Calculated properties

r²SCAN predicts that a Ga dangling bond (backed by three N) with added SH near the interface of Al2O3 on Al0.25Ga0.75N(0001) (depth 0.8 Å in the Al0.25Ga0.75N, Ga-polar (0001) face against Al2O3, interface 1) (remark: one site in one model; shallow levels aren't counted; a lower structure may be missing; the passivant also bonds to other atoms; the passivant doesn't stay bonded at the defect; the defect moves or rebonds away from this site; a nearby site is lower; a lower state of another sort isn't counted; its depth differs with its charge) has a thermodynamically stable charge state for EF at the Al0.25Ga0.75N valence band maximum of 2 e and a lowest-energy charge state with the Fermi level at the Al0.25Ga0.75N CBM of 0.00 e.